| Crystal | Case | Theory | Remark | Result |
|---|---|---|---|---|
| bare RuAl(110) | O atom (bonded to C; one of 3 alike) of intact adsorbed Mo(CO)6, coverage 1.00 per nm² | PBEsol ΔSCF on r2SCAN+rVV10 geometries | its lab check passed, but had no case like this; at best metastable, as a reacted form is lower; a charge-transfer final state, so the main line may lie higher | O 1s core-level binding energy (CLBE, Fermi-level reference, aligned to one measured peak) 532.55 eV |
| aqueous cleavage of the Si-H bond of Si(SiH3)3-H (a cluster model of silicon) by OH⁻ with N(CH3)4⁺ | 1 M pre-complexed etchant, +3 explicit H2O, associative route | ωB97M-V/SMD//B3LYP-D4 | this method missed its lab check | electronic complexation energy (reactant complex minus separated reactants) -25.3 kJ/mol; relative electronic energy of TS1 (Si–O bond forming, separated reactants = 0) -16.8 kJ/mol; electronic energy of the first intermediate (adduct) relative to the separated reactants -37.5 kJ/mol; E_el(TS2, Si–H cleavage) − E_el(separated reactants) 8.7 kJ/mol; E_el(INT2, bond cleaved, new group on the center) − E_el(separated reactants) 11.4 kJ/mol; electronic energy of the third transition state (2 hydrogen transfers) with respect to the isolated reactants 28.3 kJ/mol |
| dissociation of adsorbed SiHCH2CHCH2 into adsorbed SiCH2CHCH2 and H on the Co/Si-terminated CoSi2(110) surface | - | harmonic transition-state theory on rev-vdW-DF2 | this method missed its lab check on barriers; the saddle has no imaginary mode on a rigid slab | common logarithm of the rate constant of the back reaction in s⁻¹ per site, at 300 °C and unit coverages 9.0 |
| α-cristobalite SiO2(101) with 4.9 single silanols per nm² | C atom (in C2H6InO3; bonded to 2 H, O and In) of the adsorbed product of the step O-InMe2* + O3 → O-InMe(CH2-OOOH)* (earlier: InMe3 binds at O-H and loses Me as CH4), coverage 0.61 per nm² | HSE06 ΔSCF on r2SCAN+rVV10 geometries | its lab check passed, but had no case like this; the product may have lower forms | C 1s binding energy (referenced to the vacuum level of the adsorbate-free surface, calibrated to one measured line) 290.88 eV |
| monoclinic HfO2 | As_Hf defect, net spin moment: 1 μB for charge 0, 0 μB for charge -1 | DFT-HSE06 | one charge is never the lowest (negative U); such energies were too low in their lab check | E_em for electron capture at q = 0 (vertical, if radiative) 2.62 eV; vertical photoionization energy for electron emission from charge state -1 4.83 eV |
| a-Al2O3 with an OH site density of 7.2 sites/nm² | reaction O-H* + MoCp2H2 → O-MoH2(C5H5)* + CpH (MoCp2H2 = bis(cyclopentadienyl)dihydridomolybdenum) at a full inhibitor layer of aniline (bound by aniline + OH* → C6H6N* + H2O; 4.5 per nm²), less one molecule per cell,, cell footprint 1.11 nm², gas pressure set to 10 Pa | transition-state theory on r2SCAN+rVV10 | not checked against measurements; from a constrained structure, not a true saddle; one patch of a glass that a learned potential made; the final products' energy is unknown; the slab has a lower form; with estimated vibrations | common logarithm of the net per-site reaction rate in s⁻¹ at 150 °C, competition from other reactions ignored -66.2; common logarithm of the net per-site reaction rate in s⁻¹ at 250 °C, competition from other reactions ignored -53.7; common logarithm of the net per-site reaction rate in s⁻¹ at 350 °C, competition from other reactions ignored -45.2 |
| hydrogenated amorphous carbon (a-C:H) with 36% H (modelled as C96H54) | reaction C=C + HF → C(F)-CH of one molecule with one C=C bond, lowest found in a search over such bonds | r2SCAN+rVV10 | this method missed its lab check on reaction energies; the glass is a bond-switching model | energy change on reaction, starting from the free gas and the gas-free glass (negative when favoured) -1.34 eV |
| hexagonal CdSe | W_i defect, growth conditions chosen to minimise the dopant's formation energy, W chemical potential 0 eV referenced to the element | r2SCAN+rVV10 with HSE06 band edges | a lower state may be missing; not checked against measurements | formation energy (charge +2, Fermi level at VBM) 2.83 eV |
| aqueous equilibrium [Fe(CN)5(H2O)]³⁻ + CN⁻ ⇌ [Fe(CN)6]⁴⁻ + H2O | ligand, in any protonation state: cyanide | PBE0-D3(BJ)/SMD//B3LYP-D4 with 12 explicit outer waters | the same calculation in ωB97M-V/SMD missed its lab check; the method's mean absolute error on like measurements is 2.2 log units; a species may have a lower form | log K for binding at 25 °C 9.9 |
| conversion of surface-bound cyclo[CCH2CH2CHCHCH2CH2CH] to cyclo[CCH2CH2CCHCH2CH2CH] by O adatoms, with OH* as co-product, on Ir(211) | - | r2SCAN+rVV10//rev-vdW-DF2 | the same calculation in rev-vdW-DF2 missed its lab check | ΔE‡ from the separately adsorbed reactants 1.86 eV |
| a-InGaZnO (In:Ga:Zn = 3:2:1) with one O atom replaced by F | on the oxygen site formerly bound to gallium at 1.88 Å, zinc at 1.98 Å and indium at 2.36 and 2.58 Å, Fermi energy at the conduction band edge, with respect to ½F2 and ½O2 | HSE06 (relaxed in HSE06) | a learned potential made the glass; not checked against measurements; one site in one model | E_f (q = +1) -0.75 eV |
| a-In–Ga–Zn–O with cation ratio In:Ga:Zn = 2:1:3 | Zn atom (bonded to 4 O; 2.40 Å from the defect) at interstitial H (charge -1; as a hydroxyl; nearest metals Zn at 2.4 Å, Zn at 2.5 Å, In at 2.6 Å, In at 2.6 Å and In at 2.7 Å) | HSE06 on r2SCAN geometries | such values missed their lab check; a learned potential made the glass; metals trap two of the electrons, and in HSE06 such forms are almost never as stable as charge +1; includes a lasting rearrangement of the glass | QCC C_Q for Zn-67 19.9 MHz |
| non-crystalline SiCN hydrogenated to 39 at.% H (cell formula Si36N22C28H54) | reaction Si-N + H2O → Si-OH + H-N of one molecule with one Si-N bond, for a single 1.75 Å bond selected for its low transition-state energy, attacked Si coordinated by 1 H and 3 N, leaving N by 3 Si at 113° and 122° to that bond | PBE0-D3(BJ) on r2SCAN+rVV10 geometries | the glass is a bond-switching model; the highest of 2 saddles | computed supercell bandgap at the Γ point in the transition state 5.56 eV |
| reaction Mo(acac)3(g) + 3/4 (CH3)2NNH2(g) → Mo(s) + 3/4 CH3NCH2(g) + 45/8 C2H4(g) + 3 CO2(g) + 3/4 HCN(g) | acac: acetylacetonate | ωB97M-V with measured sublimation enthalpies | this method missed its lab check | reaction enthalpy ΔH at T = 298 K 4.52 eV |
| bare C54-phase TiSi2(001) | reaction Hf(NMe2)4 → Hf(NMe2)3* + NMe2* (Hf(NMe2)4 = tetrakis(dimethylamido)hafnium) at a full inhibitor layer of aniline (bound by aniline → C6H6N* + H*; 4.5 per nm²), less one molecule per cell,, cell footprint 1.57 nm², gas pressure set to 10 Pa | transition-state theory on rev-vdW-DF2//r2SCAN+rVV10 | not checked against measurements; other bonds change too; the slab has a lower form; with estimated vibrations | log10 of the rate constant from the adsorbed state in s⁻¹ at 250 °C -9.4 |
| amorphous In-Zn oxide (In:Zn = 2:1) | O atom (neighbours Zn at 2.09 Å (which has 5 O), Zn at 2.14 Å (5 O), In at 2.22 Å (6 O), In at 2.25 Å (5 O); 2.76 Å from the defect) at an O vacancy holding one H (charge 0; as H on metal; the missing O was bonded to 3 In; nearest metals In at 2.0 Å, In at 2.0 Å, In at 2.7 Å, In at 3.4 Å and In at 3.5 Å) | HSE06 on r2SCAN geometries | a learned potential made the glass; it may ionize in a larger cell; this form is never the stable one in HSE06 | N_s↑ − N_s↓ in the atom's PAW sphere 0.005 electrons; atomic p spin population (PAW sphere) 0.045 electrons |